Calculations on Cd2Y6Ga3Si [I4mm] with DFT (r2SCAN) yield an E_f of -0.56 eV/atom.

With SevenNet-l3i5 (machine-learned potential), we obtain for LaAu2AgAl2 [P-3m1] an E_f of -0.57 eV/atom.

Calculations on La2Au [Immm] with MACE-MPA-0 (machine-learned potential) yield an E_f of -0.40 eV/atom.

With DFT-LDA, we obtain for PbSn4Se5 [R-3m] an E_f of -0.46 eV/atom.

Calculations on YLu3Sb2S2 [Cm] with DFT (r2SCAN) yield an E_f of -1.66 eV/atom.

Measurements on CoSi2 (Fm-3m) find a formation enthalpy of -24.6 kcal/mol, or -0.356 eV/atom (298 K). Calculations on cobalt disilicide [I4/mcm] with OFR2 yield an E_f of -0.30 eV/atom.

With rSCAN, we obtain for ScAlGe [P-62m] an E_f of -0.58 eV/atom.

Calculations on Li2YAlO4 [I-42m] with DFT (r2SCAN) yield an E_f of -3.07 eV/atom.

With PET-OMAD-S (machine-learned potential), we obtain for Au5In [P4/mmm] an E_f of -0.06 eV/atom.

With PET-OMAD-S (machine-learned potential), we obtain for KSr2NSe [P4/mmm] an E_f of -0.85 eV/atom.

With DFT-LDA, we obtain for SrZn2SnGe [I4mm] an E_f of -0.34 eV/atom.

With DFT (r2SCAN), we obtain for LaYInCd [F-43m] an E_f of -0.52 eV/atom.